DFT results

Crystal  Symmetry  Case  Functional  Result  experiment
CuGaGeP₃  I-42d  -  r2SCAN+rVV10  density 4.36 g/cm³; energy above competing phases 71 meV/atom; cohesive energy 3.85 eV/atom; states at Fermi level 0.49 per eV per atom  -
FePd6Ag  Fm-3m  -  DFT-r2SCAN  density 11.16 g/cm³; energy above competing phases 58 meV/atom; cohesive energy 4.08 eV/atom; states at Fermi level 0.82 per eV per atom  -
Al₂GaMoTe₆  C2  -  r2SCAN+rVV10  density 5.32 g/cm³; energy above competing phases 73 meV/atom; cohesive energy 3.52 eV/atom  -
Pt2SnVSe6  Pm  -  r2SCAN+rVV10  density 7.92 g/cm³; energy above competing phases 73 meV/atom; cohesive energy 4.24 eV/atom; states at Fermi level 0.23 per eV per atom  -
S₅Sc₂Zn₂  P-3m1  -  r2SCAN+rVV10  density 3.36 g/cm³; energy above competing phases 127 meV/atom; cohesive energy 4.56 eV/atom  -
BaCuFeO₃  Pna2₁  -  r2SCAN+U  density 4.63 g/cm³; energy above competing phases 87 meV/atom  -
Cr₇Ge  R-3m  -  DFT-r2SCAN  density 6.95 g/cm³; energy above competing phases 20 meV/atom; cohesive energy 3.52 eV/atom; states at Fermi level 0.33 per eV per atom  -
Ca₂MgO₃  Cmc2₁  -  DFT-r2SCAN  density 3.26 g/cm³; energy above competing phases 55 meV/atom; cohesive energy 5.48 eV/atom  -
YAl3S6  P-31m  -  r2SCAN+rVV10  density 2.69 g/cm³; energy above competing phases 80 meV/atom; cohesive energy 4.88 eV/atom  -
Si₃N₄ (silicon nitride)  Pmn2₁  non-spin-polarized  DFT-r2SCAN  density 3.22 g/cm³; cohesive energy 5.89 eV/atom  Si3N4 (α, P31c): cohesive energy 3993.2 kJ/mol; Si3N4 (β, P63/m): density 3.2 g/cm³ (whisker)
Mn₂RhTi  P4mm  -  DFT-r2SCAN  density 7.48 g/cm³; energy above competing phases 22 meV/atom; cohesive energy 4.58 eV/atom; states at Fermi level 0.50 per eV per atom  -
Ca3NbO5  P21/c  -  DFT-r2SCAN  density 4.15 g/cm³; energy above competing phases 74 meV/atom; cohesive energy 6.09 eV/atom  -
BaCdOS  I-4m2  -  DFT-r2SCAN  density 5.61 g/cm³; energy above competing phases 82 meV/atom; cohesive energy 4.04 eV/atom  -
Hf2Ni5N  P21/m  -  DFT-r2SCAN  density 11.45 g/cm³; energy above competing phases 85 meV/atom; cohesive energy 5.75 eV/atom; states at Fermi level 0.55 per eV per atom  -
Mn₂S₃V  R-3c  -  r2SCAN+rVV10  density 4.34 g/cm³; energy above competing phases 11 meV/atom; cohesive energy 4.68 eV/atom  -
CoNaO₄Ta  Pbcn  -  r2SCAN+U  density 6.50 g/cm³; energy above competing phases 66 meV/atom  -
LaGeP2  C2/m  -  r2SCAN+rVV10  density 5.21 g/cm³; states at Fermi level 0.12 per eV per atom  -
OS₃Sn₂  C2/m  -  r2SCAN+rVV10  density 4.90 g/cm³; energy above competing phases 65 meV/atom; cohesive energy 3.98 eV/atom  -
IrLaS₃  Pnma  -  r2SCAN+rVV10  density 7.31 g/cm³; energy above competing phases 7 meV/atom; cohesive energy 5.73 eV/atom  -
F₃SnTl  Cc  -  DFT-r2SCAN  density 6.26 g/cm³; energy above competing phases -21 meV/atom; cohesive energy 3.84 eV/atom  -
At₆CdFr₂Sr  P2₁/c  -  r2SCAN+rVV10  density 6.46 g/cm³; energy above competing phases 37 meV/atom  -
InMo₂N₃  P-6m2  -  DFT-r2SCAN  density 8.12 g/cm³; energy above competing phases 77 meV/atom; cohesive energy 5.05 eV/atom; states at Fermi level 0.32 per eV per atom  -
PbSn3Te4  Pm-3m  -  r2SCAN+rVV10  density 6.88 g/cm³; energy above competing phases 5 meV/atom; cohesive energy 3.27 eV/atom  -
Al₂MgN₄Si  Pc  -  DFT-r2SCAN  density 3.22 g/cm³; energy above competing phases 27 meV/atom; cohesive energy 5.57 eV/atom  -